First-principles data

BaIn₂Si₂ [P4mm, #99] by PET-OMat-S (machine-learned potential) (remark: without LO-TO splitting) → top optical phonon 266 cm⁻¹
AgO4I [I-42m], +1% biaxial strain in the (001) plane by MACE-MPA-0+D3(BJ) (machine-learned potential) (remark: without LO-TO splitting) → top optical phonon 748 cm⁻¹
Pb₂Sc₂Se₅ [P3̄m1, #164] by rev-vdW-DF2 (remark: without LO-TO splitting) → top optical phonon 253 cm⁻¹
GeSi₂ [I4̄m2, #119], under uniaxial strain of -1% in the [001] direction by GFN1-xTB (tight binding) (remark: without LO-TO splitting) → top optical phonon 436 cm⁻¹
CaMgF4 [P4/mmm] by DFT-PBE (remark: without LO-TO splitting) → top optical phonon 426 cm⁻¹
CCd₃Te [Pmmm, #47] by MACE-MPA-0 (machine-learned potential) (remark: doubtful: it relaxed to a cell whose proportions differ from the given one's by over 8%; without LO-TO splitting) → top optical phonon 483 cm⁻¹
CuAu-type As₂GaIn, ε_biax = +1% in the (001) plane by DFT-PBE (remark: without LO-TO splitting) → top optical phonon 226 cm⁻¹
Ge₂S₅Sb₂ [P3̄m1, #164] by DFT (LDA) (remark: without LO-TO splitting) → top optical phonon 288 cm⁻¹